Within r²SCAN on r²SCAN+rVV10 geometries, a free-standing (101) slab of tetragonal (P42/nmc) ZrO$_2$ with 6 cation layers (indexed on a 3.6 × 3.6 × 5.2 Å cell, bare, doped with 1 N for O and 1 F for O per 45 Å² cell, dopants in the second cation layer) (remark: not checked against measurements) is found to have a solution energy of N taking up HF and NH$_3$ and giving off H$_2$O of 1.642 eV per N and a change in vacuum-level offset upon doping (face nearer the dopants minus far face) of -0.57 eV.
a slab model of the orthorhombic Pca21 Hf$_{0.5}$Zr$_{0.5}$O$_2$ (100) surface (free-standing, 6 cation layers) (polar axis c, Hf and Zr in alternate planes, 1×2 cell, bare, doped with 1 N for O and 1 F for O per 51 Å² cell, dopants in the middle layers) was studied in r²SCAN+rVV10 (remark: not checked against measurements; the doped film is only metastable), where its solution energy of N taking up HF and NH$_3$ and giving off H$_2$O equals 1.975 eV per N.
I41/amd TiO$_2$ (anatase) as a freestanding (101) slab 6 cation layers thick (2×1 cell, bare, doped with 1 N for O and 1 F for O per 39 Å² cell, dopants in the outermost cation layer) was studied in r²SCAN on r²SCAN+rVV10 geometries (remark: not checked against measurements), where its solution energy of N taking up HF and NH$_3$ and giving off H$_2$O equals 1.118 eV per N and its change in vacuum-level offset upon doping (face nearer the dopants minus far face) equals -0.07 eV.
Within LDA on r²SCAN+rVV10 geometries, a slab model of the orthorhombic Pca21 HfO$_2$ (001) surface (free-standing, 6 cation layers) (polar axis c, 1×2 cell, with 2 × (OH⁻ added on the positive face and H⁺ added on the negative face), doped with 2 N for O and 1 O vacancy per 52 Å² cell, dopants in the outermost cation layer at the polarization's positive face) (remark: not checked against measurements; includes a lasting rearrangement of the host) is found to have a nitrogen incorporation energy with uptake of NH$_3$ and release of H$_2$O of 2.338 eV per N.